Calculated properties

* Ru<sub>3</sub>Co<sub>2</sub>Al<sub>5</sub> (P2/m): PBEsol formation energy -0.63 eV/atom